According to PET-MAD-S 1.6 (machine-learned potential), GaAl2NP2 [Cm] (remark: without LO-TO splitting) has an ω_max(Γ) of 639 1/cm.

According to DFT-HSE06, Rb3Sc3Te4Se2 [C2/m] has a calculated band-gap energy of 1.81 eV.

At the rVV10 level, Pt2Br5ClI2 [Cm] shows a shear modulus (VRH average) of 12.76 GPa, a Hill-averaged Young's modulus of 33.33 GPa, a largest normal-mode wavenumber at the simulation cell's Brillouin-zone center of 240.9 1/cm, an alloy formation enthalpy from the C2/m parent compounds PtCl3I and PtBr3I of 5.98 meV per atom and an isotropic Poisson ratio (VRH) of 0.305.

At the DFT-PBEsol level, A15 V3Au (+1.6% (110) biaxial strain, out-of-plane dimension fixed) shows a DOS within ~0.2 eV of EF of 1.794 states/eV per atom, a strain energy per atom of 10.04 meV per atom and a half-trace of the in-plane stress tensor (compression negative) of 6.905 GPa.

At the DFT-HSE06 level, PdPt2Bi2 [R-3m] ((0001) in-plane biaxial strain of +1%) shows a softest optical mode frequency at q = 0 (negative if unstable) of 70.99 1/cm.

At the DFT-HSE06 level, CdLu2SiO6 [R-3] shows a volumetric mass density of 8.443 g/cm^3, a mean nearest-neighbour distance of 1.924 Å, a unit cell dimension a of 5.537 Å, a lattice parameter c of 13.03 Å and a mean Lu-site bond distance (CN = 3) of 2.179 Å.

At the DFT-PBEsol level, AgCu4Sn [F-43m] shows a bulk elastic modulus of 131 GPa.

According to DD-r2SCANH, layered antiperovskite Li7O2Br3 [I4/mmm] has a calculated band-gap energy of 7.50 eV.

According to SevenNet-0 (machine-learned potential), TaAg2 [Cmcm] has a shear modulus (VRH average) of 34.12 GPa, a Hill-averaged Young's modulus of 93.70 GPa, a largest normal-mode wavenumber at the simulation cell's Brillouin-zone center of 167.9 1/cm, an isotropic Poisson ratio (VRH) of 0.373, a polycrystalline P-wave velocity of 3.712 km s⁻¹ and a S-wave velocity of the polycrystalline material of 1.670 km s⁻¹.

According to DFT-r2SCAN, In7PAs6 [R3m] has a calculated minimum direct band gap of 0.177 eV.

According to DFT-r2SCAN, AlSc4InN6 [P3m1] has a calculated minimum direct band gap of 1.591 eV.

According to DFT-HSE06, InHgBi2As2 [Pm] has a DOS within ~0.2 eV of EF of 0.373 states/eV per atom.

According to SCAN, Ta2Nb2VN5 [P-6m2] (remark: doubtful: it includes the strain energy of another functional's geometry) has a heat of formation of -1.31 eV/atom.

According to DFT-PBEsol, Fe2Pd3Au [P4/mmm] has a S-wave velocity of the polycrystalline material of 2.347 km s⁻¹ and a ΘD (elastic) of 324.9 K.

According to DFT-r2SCAN, BaCaAg2As2 [P-3m1] ((11-20) in-plane biaxial strain of +1%) has a unit cell dimension a of 4.577 Å, a lattice parameter c of 8.406 Å, a volumetric mass density of 5.959 g/cm^3, a mean nearest-neighbour distance of 2.860 Å, a smallest first-neighbour distance of silver of 2.632 Å and a maximum distance from Ag to its first-shell neighbors of 2.646 Å.

At the DD-RSH-CAM level, Ga2AlP2As [I-4m2] shows a calculated band-gap energy of 2.11 eV.

According to DFT-HSE06, argyrodite Li6PO5Br has a calculated minimum direct band gap of 7.101 eV.

At the DFT-HSE06 level, CaHfGa [P4/nmm] shows a calculated band-gap energy of 0.00 eV.

At the WC level, Y3PtZn3Si2 [P-62m] shows a calculated band-gap energy of 0.00 eV.

According to DD-RSH-CAM, AlBN2 [P-4m2] (-1.5% uniaxial strain along [100]) has a calculated band-gap energy of 4.67 eV.

According to DFT-HSE06, SrRu2O6 [P-31m] ([1-100], [0001] shear strain component = +1.5%) (remark: doubtful: the cell isn't fully relaxed) has a strain energy per atom of 0.252 meV per atom and a shear stress of 0.282 GPa.

At the DFT-PBEsol level, Zr4MoPd [P4/mmm] shows a softest optical mode frequency at q = 0 (negative if unstable) of 50.87 1/cm.

According to PET-OMat-S (machine-learned potential), ScSbSe [I4/mmm] has a softest optical mode frequency at q = 0 (negative if unstable) of 48.08 1/cm.

According to DFT-PBEsol, AuInSn2 [P4mm] has a heat of formation of -0.07 eV/atom.